Calculated properties

Crystal & Space group & System & Method & c lattice constant [Å] & Mass per unit volume [g/cm³] & Average nearest-neighbor distance [Å] & Shortest bond length from S to its first coordination sphere [Å] & Largest S–ligand distance in the first coordination shell [Å] & Strain perpendicular to the (10$\bar{1}$0) plane [%] \\
\hline
trigonal ordered Hg$_{0.25}$Zn$_{0.75}$S$_{0.25}$Te$_{0.75}$ & P3m1 & biaxial ε$_∥$ = +1.6%, (10$\bar{1}$0) plane & r2SCAN & 14.34 & 5.943 & 2.569 & 2.347 & 2.574 & -1.449 \\